At the RPBE ΔSCF on r²SCAN+rVV10 geometries level, a C atom (in CH3; bonded to 3 H, and to 3 Mo of the surface) of reacted SiMe3(NMe2) (split into C4H12NSi (on Mo) and CH3 (on Mo)) on pristine Mo(110) (θ = 0.89 nm⁻²) (remark: not checked against measurements; other products may be lower) shows a core-level C 1s binding-energy shift (relative to C bonded to 3 H and Si in gaseous SiMe3(NMe2), after adding the adsorbate-free surface's work function) of -0.94 eV. According to PBEsol ΔSCF on r²SCAN+rVV10 geometries, a C atom (in CH2O2; bonded to H and 2 O, and to Si of the surface) of reacted HCOOH (inserted into a surface Si-Si bond) on Si(100)-(2×1), with one Cl on each dimer atom (coverage 0.85 per nm²) (remark: not checked against measurements; other products may be lower) has a core-level C 1s binding-energy shift (relative to C bonded to H and 2 O in gaseous HCOOH) of -3.18 eV. According to PBEsol ΔSCF on r²SCAN+rVV10 geometries, a C atom (in C2H5Zn; bonded to 2 H, C and Zn) of the adsorbed product of the step O-H* + ZnEt2 → O-ZnEt* + C2H6 on surface-hydroxylated m-HfO₂(1̄11) (2.3 OH_t and 2.3 OH_br per nm²) (θ = 0.76 nm⁻²) (remark: not checked against measurements; the product may have lower forms) has a core-level C 1s binding-energy shift (relative to C bonded to 2 H, C and Zn in gaseous ZnEt2) of -0.80 eV. At the PBEsol ΔSCF on r²SCAN+rVV10 geometries level, a C atom (bonded to 3 H and N; one of 6 alike) of intact adsorbed HfCp(NMe2)3 on bare a-InGaZnO₄ surface (θ = 0.86 nm⁻²) (remark: not checked against measurements; one small patch, and a learned potential made the glass) shows a core-level C 1s binding-energy shift (relative to C bonded to 3 H and N in gaseous HfCp(NMe2)3) of 0.18 eV.